Simulation summary

orthorhombic Zn$_4$S$_3$Te [Amm2], P at the Te position (PTe), sublattice concentration 1/4 | r2SCAN meta-GGA | substitutional energy: 0.7 eV
PdAl [P213], (110) surface, 10.3 Å film | HSE06 hybrid DFT | theoretical E$_{gap}$: 0.0 eV
orthorhombic CuGeO$_3$, Sn at the Cu position (SnCu), sublattice concentration 1/6 | r2SCAN meta-GGA (remark: not the ground state; doubtful: it includes the strain energy of another functional's geometry) | substitutional energy: 0.1 eV
beta-cristobalite-type GeO$_2$ [I$\bar{4}$2d] | HSE06 hybrid DFT (remark: doubtful: two programs disagree under PBEsol) | real part of the complex refractive index at 193 nm: 1.862 | extinction coefficient k at 193 nm: 0.112 [experiment: GeO2 (quartz, P3121): refractive index = 1.735]
cubic Co$_7$Ti$_4$Ge$_6$ [Im$\bar{3}$m], Sn at the Ge position (SnGe), sublattice concentration 1/12 | DFT (PBEsol) | N(E) within ~0.4 eV of E$_F$: 0.780 states/eV per atom
K5H4F [Immm], (100) surface, 3.9 Å film | DFT-LDA | CBM depth below vacuum: 1.1 eV
tetragonal Pt$_2$RuNb [P4/mmm] | r2SCAN meta-GGA | formation enthalpy: -0.6 eV atom⁻¹
orthorhombic VAg$_3$Te$_4$ [Pmn2$_1$] | CAM-B3LYP (remark: doubtful) | theoretical width of the largest electronic gap close to E$_F$: 3.227 eV | theoretical E$_{gap}$ (HOMO-LUMO): 3.227 eV
tetragonal ScSbO$_4$ [I4$_1$md], neutral Sc-on-Sb antisite defect (ScSb), simulation box of 24 atoms | r2SCAN meta-GGA | total spin magnetic moment of the cell: 1.999 μB | largest atomic spin magnetic moment: 0.587 μB
rhombohedral HfBaS$_3$ [R$\bar{3}$c], (10$\bar{1}$0) surface, 6.1 Å thick | vdW-DF-C09 | ionisation energy: 5.4 eV
NbCo4Ag [F-43m], neutral O interstitial, 24-atom cell | HSE06 hybrid DFT | N(E) within ~0.4 eV of E$_F$: 0.298 states/eV per atom | spin polarization near the Fermi level: -4.86 % | total spin magnetic moment of the cell: 24.96 μB | largest atomic spin magnetic moment: 2.089 μB
trigonal AgYSe$_2$ [P$\bar{3}$m1], (10$\bar{1}$0) surface, 13.9 Å thick | MACE-MPA-0 (machine-learned potential) | E$_{surf}$: 0.6 J m⁻²
monoclinic NiCoRu [C2/m], (100) surface, 15.7 Å thick | HISS (remark: doubtful: it includes the strain energy of another functional's geometry) | E$_{surf}$: 1.8 J m⁻²
PbHf$_2$C MAX phase | HSE06 hybrid DFT (remark: doubtful: it includes the strain energy of another functional's geometry) | formation enthalpy: -0.7 eV atom⁻¹
monoclinic Sn$_2$Ge$_2$SSe$_7$ [Pm], neutral H at an interstitial site (H$_\text{i}$), 24-atom cell, μ$_i$ = μ$_i$(pure element) | r²SCAN+D3(BJ) | formation energy: 0.1 eV
SrLaGa2 [P-1], In substituting for Ga (8-fold site), 1 in 16 | vdW-DF2 | N(E) within ~0.4 eV of E$_F$: 0.892 states/eV per atom